- ionization of the monoanion [TeO(C2H4NO2)(OH)4]⁻ to the dianion [TeO2(C2H4NO2)(OH)3]²⁻ and H⁺ in aqueous media, ligand, in any protonation state: glycinate: PBE0-D3(BJ)/SMD//B3LYP-D4 with no outer waters and a literature proton hydration energy (remark: the same calculation in ωB97M-V/SMD missed its lab check; the method's mean absolute error on like measurements is 4.1 log units) acid dissociation constant (pKa) at 25 °C 14.4
- the aqueous equilibrium [Te(HPO4)(OH)5]⁻ ⇌ [Te(PO4)(OH)5]²⁻ + H⁺, ligand, in any protonation state: phosphate: PBE0-D3(BJ)/SMD//B3LYP-D4 with 12 explicit outer waters (remark: the same calculation in ωB97M-V/SMD missed its lab check; the method's mean absolute error on like measurements is 2.2 log units) acid dissociation constant (pKa) at 25 °C 1.7
- the aqueous equilibrium [Ce(C3H2O4)2(H2O)4]⁻ ⇌ [Ce(C3H2O4)2(OH)(H2O)2]²⁻ + H2O + H⁺, ligand, in any protonation state: malonate: PBE0-D3(BJ)/SMD//B3LYP-D4 with no outer waters and a literature proton hydration energy (remark: the same calculation in ωB97M-V/SMD missed its lab check; the method's mean absolute error on like measurements is 4.1 log units) acid dissociation constant (pKa) at 25 °C 14.2
- deprotonation of [Co(H3SiO4)(H2O)5]²⁺ in water to give [Co(H3SiO4)(OH)(H2O)4]⁺ and H⁺, ligand, in any protonation state: silicate: LC-ωPBE-D3(BJ)/SMD//B3LYP-D4 with no outer waters and a literature proton hydration energy (remark: the same calculation in ωB97M-V/SMD missed its lab check; the method's mean absolute error on like measurements is 4.1 log units) acid dissociation constant (pKa) at 25 °C -0.2
- the aqueous equilibrium [Bi(C2HO4)(H2O)6]²⁺ ⇌ [Bi(C2O4)(H2O)6]⁺ + H⁺, ligand, in any protonation state: oxalate: r²SCAN-D4/SMD//B3LYP-D4 with no outer waters and a literature proton hydration energy (remark: the same calculation in ωB97M-V/SMD missed its lab check; the method's mean absolute error on like measurements is 4.0 log units) acid dissociation constant (pKa) at 25 °C -4.3
- reaction [WO2(C3H3O4)2(H2O)](aq) ⇌ [WO2(C3H3O4)2(OH)]⁻(aq) + H⁺(aq), ligand, in any protonation state: malonate: ωB97M-V/C-PCM//B3LYP-D4 with no outer waters and a literature proton hydration energy (remark: the same calculation in ωB97M-V/SMD missed its lab check) acid dissociation constant (pKa) at 25 °C -10.5
- loss of H⁺ from [Co(C3H2O4)(H2O)4]⁺ to give [Co(C3H2O4)(OH)(H2O)3] in water, ligand, in any protonation state: malonate: ωB97M-V/C-PCM//B3LYP-D4 with no outer waters and a literature proton hydration energy (remark: the same calculation in ωB97M-V/SMD missed its lab check) acid dissociation constant (pKa) at 25 °C -1.8
- loss of H⁺ from [Y(C6H6O7)(H2O)5]⁺ to give [Y(C6H5O7)(H2O)5] in water, ligand, in any protonation state: citrate: ωB97M-V/C-PCM//B3LYP-D4 with no outer waters and a literature proton hydration energy (remark: the same calculation in ωB97M-V/SMD missed its lab check) acid dissociation constant (pKa) at 25 °C 1.2
- the aqueous equilibrium [Cd(C2H7O7P2)(H2O)4]⁺ ⇌ [Cd(C2H6O7P2)(H2O)4] + H⁺, ligand, in any protonation state: 1-hydroxyethane-1,1-diphosphonate: PBE0-D3(BJ)/SMD//B3LYP-D4 with no outer waters and a literature proton hydration energy (remark: the same calculation in ωB97M-V/SMD missed its lab check; the method's mean absolute error on like measurements is 4.1 log units) acid dissociation constant (pKa) at 25 °C -1.7
- the aqueous equilibrium C4H6O5 ⇌ C4H5O5⁻ + H⁺, ligand, in any protonation state: L-malate: LC-ωPBE-D3(BJ)/SMD//B3LYP-D4 with no outer waters and a literature proton hydration energy (remark: the same calculation in ωB97M-V/SMD missed its lab check; the method's mean absolute error on like measurements is 3.8 log units) acid dissociation constant (pKa) at 25 °C 5.5
- the aqueous equilibrium [Ag(NO3)(H2O)3] ⇌ [Ag(NO3)(OH)]⁻ + 2 H2O + H⁺, ligand, in any protonation state: nitrate: ωB97M-V/C-PCM//B3LYP-D4 with no outer waters and a literature proton hydration energy (remark: the same calculation in ωB97M-V/SMD missed its lab check) acid dissociation constant (pKa) at 25 °C 10.7
- solution-phase equilibrium [Hf(HPO4)(H2O)6]²⁺ ⇌ [Hf(HPO4)(OH)(H2O)4]⁺ + H⁺ + H2O (solvent: water), ligand, in any protonation state: phosphate: r²SCAN-D4/SMD//B3LYP-D4 with 12 explicit outer waters (remark: the same calculation in ωB97M-V/SMD missed its lab check; the method's mean absolute error on like measurements is 2.6 log units) acid dissociation constant (pKa) at 25 °C -0.9
- loss of H⁺ from [GeCl(H2O)2]⁺ to give [GeCl(OH)(H2O)] in water: r²SCAN-D4/SMD//B3LYP-D4 with 12 explicit outer waters (remark: the same calculation in ωB97M-V/SMD missed its lab check; the method's mean absolute error on like measurements is 2.6 log units) acid dissociation constant (pKa) at 25 °C 0.1
- the aqueous equilibrium [Fe(C6H4O2)(H2O)4] ⇌ [Fe(C6H4O2)(OH)(H2O)2]⁻ + H2O + H⁺, ligand, in any protonation state: catecholate: PBE0-D3(BJ)/SMD//B3LYP-D4 with no outer waters and a literature proton hydration energy (remark: the same calculation in ωB97M-V/SMD missed its lab check; the method's mean absolute error on like measurements is 4.1 log units) acid dissociation constant (pKa) at 25 °C 12.0
- ionization of the monoanion [Fe(C2H5O7P2)(H2O)4]⁻ to the dianion [Fe(C2H4O7P2)(H2O)4]²⁻ and H⁺ in aqueous media, ligand, in any protonation state: 1-hydroxyethane-1,1-diphosphonate: PBE0-D3(BJ)/SMD//B3LYP-D4 with no outer waters and a literature proton hydration energy (remark: the same calculation in ωB97M-V/SMD missed its lab check; the method's mean absolute error on like measurements is 4.1 log units) acid dissociation constant (pKa) at 25 °C 11.6
- H⁺ release on reaction of aqueous [Ni(C10H13N2O8)]⁻ with H2O to form [Ni(C10H12N2O8)(H2O)]²⁻, ligand, in any protonation state: ethylenediaminetetraacetate: r²SCAN-D4/SMD//B3LYP-D4 with no outer waters and a literature proton hydration energy (remark: the same calculation in ωB97M-V/SMD missed its lab check; the method's mean absolute error on like measurements is 4.0 log units; a species may have a lower form) acid dissociation constant (pKa) at 25 °C 4.2
- acid–base equilibrium [Ga(C3H4N2)2(H2O)4]³⁺ ⇌ H⁺ + [Ga(C3H4N2)2(OH)(H2O)3]²⁺ in aqueous medium, ligand, in any protonation state: pyrazole: r²SCAN-D4/SMD//B3LYP-D4 with 12 explicit outer waters (remark: the same calculation in ωB97M-V/SMD missed its lab check; the method's mean absolute error on like measurements is 2.6 log units) acid dissociation constant (pKa) at 25 °C 2.1
- loss of H⁺ from [Pd(C5H7O2)(H2O)2]⁺ to give [Pd(C5H7O2)(OH)(H2O)] in water, ligand, in any protonation state: acetylacetonate: r²SCAN-D4/SMD//B3LYP-D4 with 12 explicit outer waters (remark: the same calculation in ωB97M-V/SMD missed its lab check; the method's mean absolute error on like measurements is 2.6 log units) acid dissociation constant (pKa) at 25 °C 6.0